## amorphous SiO2 with 4.1 OH per nm², reaction O-H* + RuO4 → O-RuO3(OH)* at a full inhibitor layer of CF3COOH (bound by CF3COOH + OH* → C2O2F3* + H2O; 3.4 per nm²), less one molecule per cell,, 1.45 nm² cell
ωB97M-V//r2SCAN+rVV10 results
remark: not checked against measurements; one patch of a glass that a learned potential made; the slab has a lower form
transition-state energy referenced to the reactants at infinite separation: 0.99 eV
activation barrier from the adsorbed state: 1.47 eV
ΔETS = ETS(with inhibitor) − ETS(without inhibitor), best site on each surface: 0.03 eV

## clean Mo(110) surface, reaction [CHO2]* + Mo(CO)6 → [CHO2]Mo(CO)5* + CO at a full inhibitor layer of HCOOH (bound by HCOOH → CHO2* + ½ H2; 7.2 per nm²), cell footprint 1.54 nm²
rev-vdW-DF2//r2SCAN+rVV10 results
remark: not checked against measurements
transition-state energy referenced to the reactants at infinite separation: 1.39 eV
activation barrier from the adsorbed state: 1.69 eV
reaction energy from the separated reactants to the adsorbed products: 0.89 eV
reaction energy including product desorption, relative to the separated reactants: 0.89 eV

## β-Si3N4(0001) with 6.0 F and 6.0 NH per nm², etch step (*N)2SiF2 + HF(g) → (*N)SiF3 + *NH (HF breaking the Si-N back bond; once the site has reacted with 1 HF; the site also has a dative bond to *NH2), 1.50 nm² cell
r2SCAN+rVV10 results
remark: this method missed its lab check on barriers
ΔE‡ measured from the separated reactants: 0.51 eV

## Si₂N₂O in the amorphous state, reaction Si-O + HBr → Si-Br + H-O of one molecule with one Si-O bond, min. found across such bonds
r2SCAN+rVV10 results
remark: barely checked against measurements; a learned potential made the glass; probably about 0.2 eV too low, to judge by coupled cluster on molecules; the attacked bond doesn't fully break
energy of the transition state with respect to the separated reactants (free molecule and glass): 0.47 eV